{"formula": "AlIn₆GaN₈", "sg": "P3m1, No. 156", "xc": "PET-OMAD-S (machine-learned potential)", "atomic volume [Å^3/atom]": 14.4}